Computed values

compound  symmetry  case  functional  remark  result
hexagonal lanthanum gallium antimonide La₆GaSb₂(10-10)  P-62m  7.4 Å film  HSE  -  workfunction 2.63 eV
orthorhombic potassium vanadium chloride KVCl₆  Imm2  -  GGA-PBEsol  -  atomic volume 27.5 Å3/atom
orthorhombic Al₂BAs₃(010)  Imm2  17.1 Å film  r²SCAN  -  computed Eg 0.85 eV
monoclinic ordered Zr₀.₅Ti₁.₅VC₃(100)  C2/m  13.7 Å film  MACE-MPA-0 (machine-learned potential)  -  surface energy σ 3.01 J/m2
monoclinic calcium gold germanide Ca₂AuGe₂  C2/m  calcium-site tantalum (Ta_{Ca}) (11-fold site), 1 in 12  r²SCAN  -  near-Fermi-level density of states (DOS, window half-width ≈ 0.4 eV) 0.273 states/eV per atom
trigonal cesium lead bismuth chloride CsPbBiCl₆(11-20)  P312  7.3 Å film  r²SCAN  -  surface energy σ 0.12 J/m2
monoclinic Bi₂O₂S (bismuth oxysulfide)  C2/c  bismuth-site zirconium (Zr_{Bi}), 1 in 16  GGA-PBEsol  -  lattice parameter a 9.858 Å; unit-cell parameter b 6.555 Å; lattice parameter c 6.886 Å; average distance from the dopant site to its 3 nearest neighbors 2.029 Å; change in average atomic volume -1.493 %
trigonal La₃Te₂S  P-3m1  neutral lanthanum vacancy (V_{La}) (next to 6 Te), 24-atom cell  r²SCAN+SOC  -  near-Fermi-level density of states (DOS, window half-width ≈ 0.4 eV) 0.512 states/eV per atom
Li4CuCl5  R3m  -  GGA-PBEsol  -  B0 31 GPa
triclinic mercury zinc selenide Hg₅Zn₂Se₇  P1  selenium-site sulfur (S_{Se}) (site 2 of 4), 1 in 14  B3LYP  -  computed widest gap in the density of states around EF 0.699 eV; computed HOMO-LUMO gap 0.699 eV
monoclinic TaHf₃S₂Te₅Se  Pm  -  rVV10  -  atomic volume 27.9 Å3/atom
triclinic ordered Cd₀.₅Hg₀.₂₅Zn₀.₂₅S  P1  neutral zinc vacancy (V_{Zn}), 32-atom cell  r²SCAN  -  average outward relaxation of the first-neighbor shell around the defect 0.019 Å; maximum change in position of a host atom 0.124 Å
rhombohedral ordered K₂.₅Li₀.₅Sb(11-20)  R-3m  11.9 Å film  HSE  -  computed minimum direct energy gap 0.763 eV
orthorhombic ordered In₀.₅Ga₀.₅P₀.₇₅As₀.₂₅  Fmm2  -  evGW@r²SCAN  -  computed widest gap in the density of states around EF 1.387 eV; computed HOMO-LUMO gap 1.387 eV
carbon nitride imide (HC₂N₃)  -  -  DSH  -  computed widest gap in the density of states around EF 7.143 eV; computed HOMO-LUMO gap 7.143 eV
monoclinic tantalum ruthenium selenide Ta₃RuSe₈  Cm  selenium-site iodine (I_{Se}) (site 2 of 4), 1 in 16  optB88-vdW  doubtful: a reported test of magnetic order or of stability may not show what is said of it  near-Fermi-level density of states (DOS, window half-width ≈ 0.4 eV) 0.335 states/eV per atom